formula, symmetry, case, method, remark, result
α-aluminium oxide, "R-3c, rhombohedral", "Mg at the Al position next to Ga at the Al position (MgAl–GaAl), charge 0, spin 1/2, about C1 symmetry, nucleus: Mg with 6 O at 1.94 to 2.07 Å, part of the defect, 2.02 Å from the atom with the most spin", DD-PBE0 on HSE06 geometries, the isotropic part lacks core polarization, isotropic part of the ²⁵Mg hyperfine tensor 2.00 MHz; b(²⁵Mg) = (A∥ − a)/2 -0.36 MHz
(101) surface of α-cristobalite SiO2 bearing 2.4 trimethylsiloxy and 2.4 OH groups per square nanometer, -, "surface Si atom (bonded to O and 2 C, and to F of the adsorbate; 1.4 Å below the adsorbate-free surface's top heavy atom) beside reacted SF4 (split into CH3F3S (with CH3 from the slab, with no bond to the surface) and F (on Si)), coverage 0.61 × 10¹⁴ cm⁻²", r²SCAN on r²SCAN+rVV10 geometries, one of several forms of this termination; other products may be lower, "initial-state Bader charge of Si (no core hole) 3.01 e; QTAIM charge of Si in the presence of the core hole, including the hole's charge 2.56 e"
free sheet of graphene, -, "one impact of a neutral 50 eV Ar atom, 0° incidence along the surface normal, b = 1.10 Å and b = 1.11 Å for two top-layer C atoms, Ts = 0 K, when the projectile feels the largest force", r²SCAN molecular dynamics, "one trajectory, not a mean", "force on the incident particle 31.2 eV/Å; projectile–nearest C distance 1.63 Å; depth of the projectile relative to the highest host atom (positive below, negative above) -0.98 Å; projectile kinetic energy 25.38 eV"
"t-Hf0.5Zr0.5O2 (101) slab in vacuum (P42/nmc, 6 cation layers)", -, "indexing cell 3.6 × 3.6 × 5.2 Å, Hf–Zr alternating-plane order, bare faces, 1 Zn-for-Hf and 1 O vacancy per 45 Å² cell, dopants in the surface cation layer", PBEsol on r²SCAN+rVV10 geometries, the same calculation in r2SCAN+rVV10 missed its lab check; the doped film is only metastable; the doped film is only metastable with the dopants in the middle; includes a rearrangement of a face with the dopants in the middle, "dopant segregation energy referenced to the mid-film site, negative when segregation is favored -0.965 eV per Zn"
"near-interface Ga dangling bond (N3 backbonds) + OH, SiO2 on polar Al0.25Ga0.75N", -, "in the Al0.25Ga0.75N layer, 0.6 Å from its metal-polar (0001) boundary with SiO2 (interface 1)", HISS, "one site in one model; the site was built around H, so may be tight; a lower structure may be missing; the passivant also bonds to other atoms; not checked against measurements", "EB vs. free OH radical, positive if bound, constant charge 0 4.74 eV; binding energy of OH (positive for bound) referenced to the free OH radical, EF at the valence-band maximum of Al0.25Ga0.75N 2.01 eV; energy released on binding a free OH radical, Fermi level at the middle of the Al0.25Ga0.75N band gap 3.46 eV; Eb (positive = bound) vs. free OH radical, EF = E_CBM of Al0.25Ga0.75N 4.38 eV"
"(110) face of GaP, otherwise bare", -, "reaction SH* → S* + H* (decomposition of an adsorbed fragment; the group's H moves to a surface P atom that is three or more bonds from its site, and its S atom bonds to a surface Ga atom that is two bonds from its site) at two bonded surface atoms (Ga-SH and P-H), 1.25 nm² supercell", transition-state theory on HSE06-D3(BJ)//r²SCAN+rVV10, r2SCAN+rVV10 missed its lab check on barriers, log10 of the forward rate constant in s⁻¹ from the reactant state at 400 °C 6.3; log10 of the forward rate constant in s⁻¹ from the reactant state at 550 °C 7.2; log10 of the forward rate constant in s⁻¹ from the reactant state at 700 °C 7.9
amorphous In-Ga-Zn-O (In:Ga:Zn = 1:1:4), -, "O atom (bonded to 1 In and 2 Zn at 1.92 to 2.06 Å), quenched sample no. 5, free of defects", r2SCAN meta-GGA, such values missed their lab check; a learned potential made the glass, ¹⁷O quadrupolar coupling constant C_Q 3.82 MHz; EFG tensor asymmetry 0.32
amorphous Ga-Zn oxide (Ga:Zn = 2:1), -, "Zn atom (bonded to 4 O at 1.92 to 2.09 Å), defect-free, quenched sample 3", HSE06 on r²SCAN geometries, such values missed their lab check; a learned potential made the glass, electric quadrupole interaction constant C_Q(⁶⁷Zn) -15.7 MHz
RuSi, Pm-3m, Ge on Si's site, optB86b-vdW on r²SCAN geometries, not checked against measurements, solution energy of Ge relative to bulk Ge and bulk Si 0.82 eV
"dissociation of CO from adsorbed Rh(acac)(CO)2, leaving Rh(acac)(CO)* and CO*, on Rh(211) with 4.5 Si per nm² precovered", -, "1.78 nm² cell, acac: acetylacetonate", optB88-vdW//rev-vdW-DF2, the same calculation in rev-vdW-DF2 missed its lab check on clean surfaces' barriers, "ETS − EIS, with the adsorbed reactant as initial state 0.78 eV; apparent activation energy relative to the gas-phase reactant -2.66 eV"
CH3NCHCCH2 adsorbed on Al/Cu-terminated θ-CuAl2(101), -, -, r²SCAN+rVV10//rev-vdW-DF2, the same calculation in rev-vdW-DF2 missed its lab check, "formation energy relative to CH4(g), NH3(g) and H2(g) 4.30 eV"
ordered Hf0.5Zr0.5O2, "Pc, monoclinic", "W at the Hf position next to La at the Hf position (WHf–LaHf), polar orthorhombic phase, Hf and Zr in alternate (001) planes, charge -1, spin 1, about C1 symmetry, nucleus: W with 7 O at 2.02 to 2.19 Å, part of the defect and with the most spin", DD-PBE0 on HSE06 geometries, "transition-metal guests' couplings missed their lab check; much of the isotropic part may be the PAW potential's error; the PAW potential made test molecules' isotropic parts too large; the orbital term is left out, and may be large; the isotropic part lacks core polarization", tungsten-183 isotropic HFCC -197 MHz
c-boron monoarsenide, -, "interstitial H atom next to an As-on-B antisite defect (H_i–As_B), charge +1, C3v symmetry, local vibrational mode: the 2nd highest of 2, a bend or wag of H across its bond to As, 2-fold degenerate", RPBE at r²SCAN's lattice, the cell may be too small, harmonic wavenumber for a supercell of 64 lattice sites with single-k-point sampling 1098 cm-1
"N dangling bond with two Si neighbours close to the nitrided-SiO2/Si0.75Ge0.25(110) interface, Si0.75Ge0.25 being strained to Si", -, "0.3 Å into the amorphous SiO2 from interface 2, total charge 0, reaction: N-H + H′2 → N-H′ + HH′", r²SCAN + transition-state theory with a kT/h prefactor, one path at one site in one model; the same calculation in HSE06 missed its lab check, log10(kf/s⁻¹) with zero-point energy correction at 125 °C -27.1; log10(kf/s⁻¹) with zero-point energy correction at 400 °C -10.5; base-10 logarithm of the reverse rate constant (s⁻¹) including zero-point energy at 125 °C -27.1; base-10 logarithm of the reverse rate constant (s⁻¹) including zero-point energy at 400 °C -10.5
wurtzite AlN, P63mc, "Ga on Al's site next to S on N's site, charge -1, atom: Al with 3 N at 1.85 to 1.86 Å and 1 S at 2.21 Å, 2.2 Å from the defect", r²SCAN ΔSCF, "such values missed their lab check, which had only other elements", "Al 2p core-level shift (CLS) referenced to the ideal bulk crystal -0.18 eV; initial-state component of the aluminum 2p XPS chemical shift, referenced to the defect-free host -0.05 eV; final-state relaxation contribution to the Al 2p BE shift from the perfect-lattice value -0.13 eV"
thermal MoSi2 ALD on the Si termination of hexagonal MoSi2(10-11) with MoI4 in the first half-cycle and SiH3CH3 in the second, -, "doses: 10 Pa for 2 s then 100 Pa for 10 s, with 5 s purges", a mean-field microkinetic model on r²SCAN+rVV10//rev-vdW-DF2 (worse than guessing on published processes), "this model missed its lab check; growth from the precursor alone may be false; saturation is unsure, as dense layers rebuild the surface; unlimited, CVD-like growth from an endless supply of gas, off the film's composition, with solid C favoured; not yet steady", net growth per cycle (GPC) of Mo at 300 °C 6.6 atoms/nm²; net growth per cycle (GPC) of Si at 300 °C 0.016 atoms/nm²
Ge–O bond cleavage in Ge(OH)3-OGe(OH)3 (a cluster model of GeO2) by HF2⁻ in aqueous solution, -, "microsolvated with 1 extra H2O, 1 mol·L⁻¹ etchant, associative (via adduct)", LC-ωPBE-D3(BJ)/SMD//B3LYP-D4, "this method missed its lab check; with so few waters the separated reactants lie too high, so the etchant seems too reactive", "ΔG(separated reactants → reactant complex) at 25 °C 1.9 kJ mol⁻¹; Gibbs free energy of the first transition state (Ge-F bond formation) relative to the separated reactants at 25 °C 20.9 kJ mol⁻¹; Gibbs free energy of the first intermediate (adduct) relative to the separated reactants at 25 °C 11.4 kJ mol⁻¹; second-intermediate free energy referenced to the free reactants (adduct, 25 °C) 17.1 kJ mol⁻¹; G(TS3, Ge-O breaking) − ΣG(isolated reactants) at 25 °C 27.6 kJ mol⁻¹; ΔG of the product complex vs. separated reactants (25 °C) -14.5 kJ mol⁻¹"
"MgCl2 on PtS2 (antiparallel heterobilayer, AbC BaC stacking)", -, "stacking sequence read from the bottom up, capital letters denote anions, lattice-matched by strain", optB86b-vdW, not checked against measurements, vacuum-aligned VBM (upper-side vacuum) -6.352 eV; energy of the conduction band bottom with the top-side vacuum level set to zero -4.617 eV
gas-phase protolytic ligand exchange between ReF6 and (CH3)2NNH2 forming Re(CH3N(CH3)NH)F5 and HF, -, -, transition-state theory with Eckart tunneling on PBE0-D3(BJ)//ωB97X-D3(BJ), "the same calculation in ωB97M-V missed its lab check on rates; overstated, as the saddle lies below the reactants; strong spin-orbit coupling is left out", base-10 logarithm of the limiting high-pressure rate constant k∞ in cm³ molecule⁻¹ s⁻¹ at 100 °C -13.7; base-10 logarithm of the limiting high-pressure rate constant k∞ in cm³ molecule⁻¹ s⁻¹ at 200 °C -14.2; base-10 logarithm of the limiting high-pressure rate constant k∞ in cm³ molecule⁻¹ s⁻¹ at 300 °C -14.5; base-10 logarithm of the limiting high-pressure rate constant k∞ in cm³ molecule⁻¹ s⁻¹ at 400 °C -14.7
A-lanthanum(III) oxide, -, "Mn at the La position (MnLa), charge +1, spin 3/2, about Cs symmetry, nucleus: Mn with 4 O at 1.76 to 1.83 Å, part of the defect and with the most spin", DD-PBE0 on HSE06 geometries, not checked against measurements; this charge is never the stable one, CQ(⁵⁵Mn) 71.5 MHz
reaction Ir(hfac)(CO)2* → Ir(CO)2* + hfac* on Ir(211) precovered with 5.5 CH3 per nm², -, "1.82 nm² cell, hfac: hexafluoroacetylacetonate", RPBE//rev-vdW-DF2, -, "apparent activation energy relative to the gas-phase reactant 1.20 eV; transition-state energy relative to that on the clean surface, both referenced to the gas phase 2.76 eV"
"bare, unpassivated (110) In0.5Ga0.5As", -, "N atom (bonded to 2 H and N) of intact adsorbed N2H4, coverage 0.69 × 10¹⁴ cm⁻²", r²SCAN+rVV10, the alloy is an ordered stand-in, bond length d(N-H) 1.02 Å; bond length d(N-N) 1.46 Å; vertical distance above the highest heavy atom of the adsorbate-free surface 1.9 Å
monoclinic HfO2(001) film on an amorphous SiO2 substrate, -, O atom (bonded to 2 Hf at 1.91 to 1.95 Å with an angle of 141°; 5.1 Å from the defect's centre; 1.0 Å into the monoclinic HfO2 from the interface) at interstitial H (charge -1; 4.2 Å into the monoclinic HfO2 from the interface) in a stack, PBEsol ΔSCF on HSE06 geometries, atoms' shifts narrowly missed their lab check; one small model of the interface, O 1s core-electron binding energy (CEBE) minus its mean inside the monoclinic HfO2 without the defect -0.68 eV; initial-state term of ΔEB(O 1s) relative to the mean EB inside defect-free monoclinic HfO2 -0.78 eV; final-state component of the O 1s CLS vs. the mean line in the interior of pristine m-HfO2 0.10 eV
an O vacancy with added N near the interface of amorphous Al2O3 on amorphous InGa3Zn2O8, -, 4.9 Å into the amorphous InGa3Zn2O8 from interface 1, r2SCAN meta-GGA, one site in one model; a lower structure may be missing; the defect moves or rebonds away from this site; a nearby site is lower; a lower state of another sort isn't counted; includes a wider rearrangement of the stack; its depth differs with its charge; not checked against measurements, detachment energy of nitrogen as a free atom when the Fermi level lies at the valence band edge of amorphous InGa3Zn2O8 3.34 eV